First-principles data

When tetragonal Bi2 Ca2 Se1 Sr2 in I4/mmm (under 1 GPa pressure) is calculated with PBEsol, the average volume per atom is 33.9 Å^3/atom.

We ran r2SCAN-L on K2BaIrO5 in Immm and found that its average volume per atom is 15.9 Å^3/atom.